Simulation summary

Mn4P2Tm [P4_2/mnm, No. 136] by PBE → a 6.951 Å, unit-cell parameter c 3.680 Å
MgCdZn2O4 [Pm] by HSE06@PBE → calculated smallest valence-to-conduction band gap at the same k-point 2.251 eV